Simulation summary

An O atom (neighbours Ga at 1.78 Å (which has 4 O), Zn at 1.89 Å (4 O), Zn at 1.94 Å (4 O); H at 2.30 Å; 2.3 Å from the defect) at interstitial H (charge -1; as H on metal; nearest metals Zn at 1.6 Å, Zn at 1.8 Å, Zn at 2.6 Å, Ga at 2.9 Å and Ga at 3.4 Å) in a-In–Ga–Zn–O with cation ratio In:Ga:Zn = 1:3:6 was studied in LAK ΔSCF on r2SCAN geometries (remark: not checked against measurements; a learned potential made the glass; usually not the lowest form at this charge; includes a lasting rearrangement of the glass; without the cell's charged background, about 0.2 eV higher per unit of positive charge), where its E_B(O 1s) − ⟨E_B(O 1s, defect-free film)⟩ equals -0.61 eV.
amorphous indium-zinc oxide (2:1 In:Zn) (defect-free) was studied in HSE06 on r2SCAN geometries (remark: such values missed their lab check, which had only other elements; a learned potential made the glass), where its mean ¹¹⁵In NQCC magnitude (C_Q, average of 8 quenched configurations) equals 207 MHz, its mean absolute ¹¹⁵In quadrupolar coupling constant C_Q (minimum of 8 quenched samples) equals 194 MHz, its ¹¹⁵In ⟨abs(C_Q)⟩ (max over 8 quenched cells) equals 234 MHz and its 1σ inter-sample scatter of the mean ¹¹⁵In NQCC magnitude, C_Q, over 8 quenched models equals 13 MHz.
Within r2SCAN+rVV10//rev-vdW-DF2, crystalline Fe(C11H16N)2 (molecular crystal, space group P21212, 2 formula units per primitive cell) (remark: the same calculation in rev-vdW-DF2 missed its lab check on differences between like compounds) is found to have an energy of sublimation in the static-lattice approximation of 140.7 kJ/mol and a ΔH_subl at T = 298 K of 137.2 kJ/mol.
A Si atom (bonded to 3 N at 1.73 to 2.10 Å and 1 Ga at 2.53 Å; 2.5 Å from the defect's centre; 1.7 Å into the amorphous Si3N4 from the interface at the metal face (0001) of Al0.25Ga0.75N) at a Ga dangling bond (backed by three N) (charge -1; 0.5 Å into the Al0.25Ga0.75N from the interface at the metal face (0001) of Al0.25Ga0.75N) in a stack of Si3N4/Al0.25Ga0.75N stack with interfaces on the polar Al0.25Ga0.75N faces was studied in PBEsol ΔSCF on HSE06 geometries (remark: atoms' shifts narrowly missed their lab check; one small model of the interface; the defect has rebonded away from its first site; the frozen core made Si's shifts 12% too large in test molecules), where its Si 2p BE shift vs. the same atom without the defect equals -1.33 eV, its initial-state part of the defect-induced Si 2p BE shift (same atom, with vs. without the defect) equals -0.99 eV and its final-state relaxation contribution to the Si 2p BE shift vs. the same atom with no defect equals -0.34 eV.
The reaction Si-CH3 + HBr → Si-Br + CH4 of one molecule with one Si-CH3 bond in OSG (SiCOH) with one methyl group per three Si atoms (modeled as Si30C10O55H30) (at one 1.83 Å bond picked as typical, with the attacked Si bonded to 3 O and 1 C, and the leaving C to 3 H and 1 Si at angles of 109°, 111° and 112° to the bond) was studied in transition-state theory on r2SCAN+rVV10 (remark: not checked against measurements; the glass is a bond-switching model; may be several orders of magnitude too high; no tunnelling or back reaction), where its base-10 logarithm of the unimolecular rate constant in s⁻¹ for reaction of the pre-reactive complex at 25 °C equals -20.2 and its common logarithm of the rate per bond in s⁻¹ at sorption equilibrium with 1 bar of gas at 25 °C equals -24.5.
A surface Ti atom (bonded to 5 O, and to O of the adsorbate; 1.6 Å below the adsorbate-free surface's top heavy atom; one of 2 alike) beside reacted MeSO3H (split into CH3O3S (on Ti) and H (on O)) on hydroxylated anatase TiO2(001), with 4.7 terminal OH per nm² (coverage 0.78 per nm²) was studied in PBEsol ΔSCF on r2SCAN+rVV10 geometries (remark: its lab check passed, but had no case like this; the real surface's full reconstruction is left out; its calibration, in a metal, may not carry over; other products may be lower; less sure for a transition metal in a compound), where its BE(Ti 2p3/2) relative to E_vac of the surface prior to adsorption (single-line experimental calibration) equals 463.14 eV.
Within optB88-vdW on rev-vdW-DF2 geometries, an ordered monolayer of the alkyne C8H6 (R-C≡CH → RCC* + ½ H2, R = phenyl) on bare Al(111) substrate (3.63 molecules per nm², 1 per cell) (remark: not checked against measurements; a thicker slab binds a little more weakly) is found to have a grafting energy per molecule from the vapour onto the ungrafted surface (favourable when negative) of -1.01 eV.
The N_i-Sc_Al complex in wurtzite AlN (in its lowest form at each charge) was studied in hybrid DFT (HSE06) (remark: not checked against measurements), where its (1-/0) charge transition level above the VBM equals 2.57 eV, its pressure coefficient of ε(0/-1) − E_V equals 4 meV/GPa and its ∂(E_CBM − ε(0/-1))/∂P equals 40 meV/GPa.
aqueous acid attack by H3O⁺ on cluster-modeled HfO2 (Hf(OH)3-OHf(OH)3) with hydrolytic Hf-O bond rupture (2 further explicit waters, etchant at 1 mol/L, hydrolysis) was studied in ωB97M-V/C-PCM//B3LYP-D4 (remark: this method missed its lab check; includes the metal's uptake of water; the metal may hold too few waters; forms with a further bridge, which can be much lower, were left out), where its Gibbs free energy of association of the separated reactants into the reactant complex at 25 °C equals -148.6 kJ/mol, its ΔG‡ (Hf–O cleavage, 25 °C, vs. separated reactants) equals -88.9 kJ/mol and its Gibbs free energy change from the separated reactants to the product complex at 25 °C equals -86.5 kJ/mol.
Within PBE0-D3(BJ)/SMD//B3LYP-D4, the aqueous cleavage of the Ta-O bond of TaO(OH)2-OTaO(OH)2 (a cluster model of Ta2O5) by oxalic acid (3 further explicit waters, etchant at 1 mol/L, a path on which the metal first binds the new group) (remark: this method missed its lab check; includes the metal's uptake of water; the metal may hold too few waters; forms with a further bridge, which can be much lower, were left out) is found to have a Gibbs free energy of association of the separated reactants into the reactant complex at 25 °C of -68.2 kJ/mol, a G_rel of the 1st TS (forming Ta–O bond, 25 °C, zero at separated reactants) of -61.9 kJ/mol, a ΔG(INT1) at 25 °C relative to separated reactants (scissile bond intact, incoming non-water ligand coordinated to the metal) of -91.0 kJ/mol, a ΔG of TS2 vs. separated reactants (Ta–O formation, 25 °C) of -53.4 kJ/mol, a ΔG(separated reactants → Int2) at 25 °C, with the bond still intact and a new ligand other than water on the metal of -129.9 kJ/mol and a Gibbs free energy of TS3 (2 H transfers) relative to the separated reactants at 25 °C of -71.8 kJ/mol.
Within r2SCAN molecular dynamics, the recoil ejection of HfCl from the surface of OH-covered amorphous HfO2 (6.7 nm⁻²) whose OH was then replaced by Cl at 6.7 nm⁻² (kick along the outward normal to the group HfCl as a whole, which has 2 Hf-O and 3 Hf-Cl bonds to the surface and whose Hf lies 2.37 Å below the highest atom, 1.19 nm² cell at 0 K, one trajectory after a recoil of 15.26 eV, the departing fragment being the kicked atoms with any ligands that hung on them, less any that have broken away) (remark: a learned potential made the glass) is found to have a sphere-projected magnetic moment of the leaving fragment at 15.14 fs of 0.00 μB, a sphere-projected magnetic moment of the leaving fragment at 31.43 fs of 0.00 μB, a sphere-projected magnetic moment of the leaving fragment at 48.28 fs of 0.00 μB, a sphere-projected magnetic moment of the leaving fragment at 68.64 fs of 0.00 μB, a sphere-projected magnetic moment of the leaving fragment at 95.64 fs of 0.00 μB and a sphere-projected magnetic moment of the leaving fragment at 126.54 fs of 0.00 μB.
Within PBEsol on rescaled r2SCAN geometries, cleavage along a (111) plane decorated with H interstitials in Rh (No. 225) (5.33 H per nm² or 1 per 3 primitive cells of the plane, neutral cell, cut between atomic planes 2.19 Å apart) (remark: not checked against measurements; may be of another magnetic state) is found to have a relaxed work of separation W_sep (both surfaces combined) of 4.23 J/m2.